{"compound": "amorphous Ga2O3", "system": "Ga atom (bonded to 4 O; 3.96 Å from the defect) at an O vacancy (charge +2; the missing O was bonded to 3 Ga; nearest metals Ga at 1.7 Å, Ga at 2.1 Å, Ga at 2.8 Å, Ga at 3.1 Å and Ga at 3.6 Å)", "method": "r2SCAN meta-GGA", "remark": "such values missed their lab check; a learned potential made the glass; includes a lasting rearrangement of the glass", "⁷¹Ga quadrupolar coupling constant C_Q [MHz]": 15.5, "quadrupolar asymmetry parameter ηQ": 0.51}
{"compound": "In-Ga-O in the amorphous phase (In:Ga at. ratio 1:5)", "system": "Ga atom (bonded to 4 O; 3.18 Å from the defect) at an O vacancy holding two H (charge 0; as two H on metals; the missing O was bonded to 3 Ga; nearest metals Ga at 1.9 Å, Ga at 2.0 Å, Ga at 2.1 Å, Ga at 3.7 Å and Ga at 3.9 Å)", "method": "HSE06 on r2SCAN geometries", "remark": "such values missed their lab check; a learned potential made the glass", "⁷¹Ga quadrupolar coupling constant C_Q [MHz]": -20.4}